DFT results

- ZrTeSe$_{2}$ [#31], carriers: both: HSE06 least vertical distance from the electrons' band to the next, near its edge, in HSE06 0.00 eV, least vertical distance from the electrons' band to the next, near its edge, in HSE06, up to 5 eV 0.00 eV, hole mass in HSE06, in the lightest direction 0.22 mₑ, hole mass in HSE06, in the heaviest direction 3.50 mₑ, density-of-states mass of the holes in HSE06 1.33 mₑ, assured density-of-states mass of the holes in HSE06 1.33 mₑ
- GaO(OH) [#31]: HSE06 (remark: or more) least vertical distance from the electrons' band to the next, near its edge, in HSE06 3 eV
- HgGeF$_{6}$ [#148]: HSE06 (remark: or more) least vertical distance from the electrons' band to the next, near its edge, in HSE06 3 eV, least vertical distance from the electrons' band to the next, near its edge, in HSE06, up to 5 eV 5.00 eV
- Mg$_{2}$HgTe$_{3}$ [#156], carriers: both: HSE06 least vertical distance from the electrons' band to the next, near its edge, in HSE06 1.6 eV, least vertical distance from the electrons' band to the next, near its edge, in HSE06, up to 5 eV 1.60 eV, hole mass in HSE06, in the lightest direction 0.20 mₑ, hole mass in HSE06, in the heaviest direction 18.27 mₑ, density-of-states mass of the holes in HSE06 0.57 mₑ, assured density-of-states mass of the holes in HSE06 0.57 mₑ
- Ag$_{2}$BeSiO$_{4}$ [#20]: HSE06 (remark: or more) least vertical distance from the electrons' band to the next, near its edge, in HSE06 3 eV
- ZnInPTe [#160], carriers: both: HSE06 least vertical distance from the electrons' band to the next, near its edge, in HSE06 1.52 eV, least vertical distance from the electrons' band to the next, near its edge, in HSE06, up to 5 eV 1.52 eV, hole mass in HSE06, in the lightest direction 0.27 mₑ, hole mass in HSE06, in the heaviest direction 1.13 mₑ, density-of-states mass of the holes in HSE06 0.38 mₑ, assured density-of-states mass of the holes in HSE06 0.38 mₑ
- CaFe2O4-type CaGa$_{2}$O$_{4}$, carriers: electrons: HSE06 least vertical distance from the electrons' band to the next, near its edge, in HSE06 1.36 eV, least vertical distance from the electrons' band to the next, near its edge, in HSE06, up to 5 eV 1.36 eV
- NaBiSe$_{2}$ [#92], carriers: electrons: HSE06 least vertical distance from the electrons' band to the next, near its edge, in HSE06 0.00 eV, least vertical distance from the electrons' band to the next, near its edge, in HSE06, up to 5 eV 0.00 eV